{"formula": "Ge(110)/ZnGeAs2(110) stack", "xc": "r²SCAN+rVV10 with HSE06 band edges", "hole barrier from Ge into ZnGeAs2 [eV]": 0.483, "electron barrier from ZnGeAs2 into Ge [eV]": 0.132}